DFT results

Task: estimate the HISS result for a Si dangling bond (backed by two C and one N) with added NH2 near the interface of nitrided SiO2 on 4H-SiC(11-20) (0.7 Å into the 4H-SiC from interface 2) (remark: one site in one model; shallow levels aren't counted; a lower structure may be missing; its depth differs with its charge).
Answer: charge state stable throughout the bandgap of 4H-SiC 0.00 e